Task: estimate the r2SCAN result for Be4SeTe4Zn [R3m] (temperature: 300).
Answer: phonon thermal conductivity along the c axis at room temperature from r2SCAN Boltzmann transport calculations 18.43 W/mK

Q: What does r2SCAN give for Co16Lu5Zr3 [P-4m2]?
A: The total magnetic moment per atom is 0.70 μB per atom.

Task: estimate the r2SCAN+U result for CaMn4O5 [I-4].
Answer: incompressibility 110 GPa

Q: What does MPB, on r2SCAN with the gap of HSE06 give for SiO2 [Ibam]?
A: The short-wavelength limit of anomalous group-velocity dispersion in a waveguide is 752 nm.

Q: What does r2SCAN give for Gd2W3O12 (gadolinium tungstate) [Ia-3d]?
A: The rigidity modulus is 16 GPa and the Young's modulus of elasticity is 40 GPa.

Task: estimate the r2SCAN result for Cu2Mg11Sb8 [P-1].
Answer: total magnetic moment per atom 0.00 μB per atom

Task: estimate the r2SCAN result for Al2Hf3Nb2Zr [Pmmm].
Answer: percentage of the positive CTE contribution offset by negative-Grüneisen modes at room temperature (r2SCAN) 7 %, r2SCAN full-QHA average linear CTE at room temperature 5.6 ppm/K and r2SCAN mismatch in average coefficient of linear thermal expansion over 300–1000 K against a target of 8 × 10⁻⁶/K 2.4 ppm/K

Task: estimate the r2SCAN result for As3Cd3GeHg3RbS12 [R3].
Answer: density ρ 4.70 g/cm³, decomposition energy (negative if stable) 42 meV/atom and E_coh per atom 2.78 eV atom⁻¹